Computed values

Bi2Ti2O7 (C2/m), Al on Ti's site, in the growth that favours it most; r2SCAN with HSE06 band edges (remark: further charges may be stable); ΔH_f (E_F = E_VBM + E_g/2) 0.06 eV
NiRhP (nickel rhodium phosphide) (No. 129); r²SCAN; lowest unscreened intraband plasma energy over electric-field directions 3.07 eV; lowest plasmon excitation energy 22.15 eV; spectral width of the hyperbolic regime 0.00 eV
ordered Ba₀.₂₅Sr₀.₇₅F₂ (No. 221), sulfur-for-fluorine substitution (S_{F}), in the growth that favours it most; r2SCAN with HSE06 band edges (remark: further charges may be stable); E_f(q = +1, E_F = E_VBM) -0.23 eV
intermetallic Ni₃Pt (No. 194); r²SCAN; electric field gradient (EFG) V_zz at platinum nuclei -0.41 ×10²¹ V/m²; Pt quadrupolar asymmetry parameter η_Q 0.00
intermetallic CeAuAl₃ (No. 107), recoil-free γ-ray resonance absorption by gold-197; r²SCAN; Au quadrupole splitting -0.13 mm/s; electric field gradient (EFG) V_zz at gold nuclei -1.18 ×10²¹ V/m²; Au quadrupolar asymmetry parameter η_Q 0.13
Li₂NiAlO₄ (lithium nickel aluminum oxide) (No. 10); HSE06; maximum absolute local magnetic moment on Ni (atomic-sphere integration) 1.68 μ_B
Cs₂HgMnCl₆ (cesium mercury manganese chloride) (No. 225); r2SCAN+SOC; MAE density 0.00 MJ/m³; magnetocrystalline anisotropy energy 0.0001 meV per magnetic atom
intermetallic Sc₂IrAl₃ (No. 194); r²SCAN; electric field gradient (EFG) V_zz at iridium nuclei 3.13 ×10²¹ V/m²; Ir quadrupolar asymmetry parameter η_Q 0.00
CsZnBP₂O₈ (No. 2), at 300 K; r²SCAN; κ_L along a 1.6 W m-1 K-1; phonon thermal conductivity along b 1.1 W m-1 K-1
FeZrSbO₆ (No. 149); r2SCAN+SOC; MAE density -0.16 MJ/m³; magnetocrystalline anisotropy energy -0.10 meV per magnetic atom
CuNb₃O₈ (copper niobium oxide) (No. 14), vacancy on the niobium sublattice (V_{Nb}), site 4e at 0.25 0.75 0.42; r2SCAN with HSE06 band edges (remark: further charges may be stable); charge-state transition level (3-/4-) referenced to the VBM 0.25 eV
intermetallic CrRh₅Pt₂ (No. 139); r²SCAN; mean spins by Hirshfeld partitioning (Cr) 2.49 μB
Cu₂Au₂Se₇ (copper gold selenide) (No. 2); r2SCAN+rVV10; Au quadrupolar coupling magnitude 303 MHz; max. NQR freq. (Au) 153 MHz
monolayer PbFI stacked on monolayer HfSe₂; r2SCAN+rVV10 with HSE06 band edges (remark: this method failed a lab check: barrier for holes); valence band offset of HfSe₂ with respect to PbFI 1.006 eV
tetragonal strontium hafnate (No. 140), interstitial oxygen (Oᵢ), in the growth that favours it most; r2SCAN with HSE06 band edges (remark: The perfect crystal gains by a distortion that a defect or a carrier set off in another calculation, so it is probably unstable at 0 K, and these numbers are for the undistorted form); ΔH_f (E_F = E_VBM + E_g/2) 1.12 eV
beta-copper pyrovanadate; r²SCAN; Cu RMS displacement per axis at 298 K 0.092 angstrom; V RMS displacement per axis at 298 K 0.083 angstrom; O RMS displacement per axis at 298 K 0.119 angstrom
Sr₅Ge₂Sb (No. 140); r²SCAN; Ge 4s orbital occupancy per atom 1.7; Ge 4s-band center vs. VBM (occupied states) -7.77 eV; Ge 4p orbital occupancy per atom 4.0; Ge 4p-band center vs. VBM (occupied states) -1.49 eV; Sb 5s orbital occupancy per atom 1.8; Sb 5s-band center vs. VBM (occupied states) -9.07 eV
intermetallic Fe₃NiAl₄ (No. 123); r2SCAN+SOC; MAE density -0.58 MJ/m³; magnetocrystalline anisotropy energy -0.12 meV per magnetic atom
Ag₂PtO₄ (silver platinum oxide) (No. 12); HSE06; maximum absolute local magnetic moment on O (atomic-sphere integration) 0.54 μ_B; maximum absolute local magnetic moment on Pt (atomic-sphere integration) 0.39 μ_B; maximum absolute local magnetic moment on Ag (atomic-sphere integration) 0.19 μ_B
non-crystalline B₇Co₆₇Hf₁₇Si₉; r²SCAN (remark: a learned potential made the glass; the density missed its lab check); mean coordination by solid-angle shells 12.065; mean bond length by solid-angle shells 2.572 Å
ordered VMnCoGe₀.₅Si₀.₅ (No. 115); r2SCAN+SOC; orbital moment of Mn for c-axis magnetisation 0.014 μ_B; orbital moment of Co for c-axis magnetisation 0.031 μ_B; orbital contribution to the Mn magnetic moment with spins oriented along the a axis 0.014 μ_B; orbital contribution to the Co magnetic moment with spins oriented along the a axis 0.031 μ_B
W2Se3S (P-6m2), holes; r2SCAN+SOC (remark: The undoped crystal's own electrons and holes change the coefficient by 10 μV/K or more up to 10¹⁸ per cm³ at 600 K and up to 10¹⁹ at 900 K, and the second set's often at heavier doping and lower temperature too. Those values, of which some even have their sign reversed, hang on the gap, and on giving electrons and holes the same relaxation time. r2SCAN usually makes a gap too narrow. HSE06 gives these bands a gap of 0.77 eV); thermoelectric power (TEP) at 900 K with doping of 1e+18 per cubic centimetre -17 μV/K
Ti₃TaC₄ (titanium tantalum carbide) (No. 65); r²SCAN; phonon contribution to the entropy (T = 50 K) 3.2 J/(mol K)
intermetallic Ti₂CrPd₉ (No. 123); r2SCAN+SOC; MAE density 0.10 MJ/m³; magnetocrystalline anisotropy energy 0.12 meV per magnetic atom
CaBi2O5 (Cmcm), holes; HSE06+SOC; thermoelectric power (TEP) at 300 K with doping of 1e+18 per cubic centimetre -1 μV/K; thermoelectric power (TEP) at 300 K with doping of 1e+20 per cubic centimetre -2 μV/K; thermoelectric power (TEP) at 300 K with doping of 1e+21 per cubic centimetre -3 μV/K
Sr₂CoZnN (strontium cobalt zinc nitride) (No. 123); r²SCAN; Néel point 460 K; MFA critical temperature T_c 859 K; max. magnon speed 340 km/s
hexagonal samarium oxide (No. 164); r²SCAN; convex hull distance ΔE_hull 18 meV/atom
intermetallic MnFe₃Al₂ (No. 65); r2SCAN+SOC; orbital moment of Mn for c-axis magnetisation 0.015 μ_B; orbital moment of Al for c-axis magnetisation 0.000 μ_B; orbital contribution to the Mn magnetic moment with spins oriented along the a axis 0.022 μ_B; orbital contribution to the Al magnetic moment with spins oriented along the a axis -0.002 μ_B
intermetallic ScRhAu₂ (No. 123), recoil-free γ-ray resonance absorption by gold-197; r²SCAN; Au quadrupole splitting 1.46 mm/s; electric field gradient (EFG) V_zz at gold nuclei 13.1 ×10²¹ V/m²; Au quadrupolar asymmetry parameter η_Q 0.55
Tl₃La₂NdTe₆ (thallium lanthanum neodymium telluride) (No. 12); HSE06 (remark: 4f levels left out); calculated band gap with SOC 1.11 eV; calculated spin-orbit-corrected direct band-gap energy 1.88 eV
Au2CuGe (P4/mmm), 197Au Mössbauer spectrum; r²SCAN; Au quadrupole splitting -1.71 mm/s; electric field gradient (EFG) V_zz at gold nuclei -16.1 ×10²¹ V/m²; Au quadrupolar asymmetry parameter η_Q 0.00
Bi3Te2S (P-3m1); r2SCAN+SOC (remark: The undoped crystal's own electrons and holes change the coefficient by 10 μV/K or more up to 10¹⁹ per cm³ at 300 K, up to 10²⁰ at 600 K and up to 10²⁰ at 900 K, and the second set's often at heavier doping and lower temperature too. Those values hang on the gap, and on giving electrons and holes the same relaxation time. r2SCAN usually makes a gap too narrow. HSE06 gives these bands a gap of 0.04 eV); undoped thermopower S at 900 K with relaxation time inversely proportional to the DOS 35 μV/K